Calculated properties

Crystal, Space group, Method, Remark, mh* (harmonic average over directions) [m_e]
AgAsHgTe3, "Cc, No. 9", DFT-PBEsol, doubtful, 0.278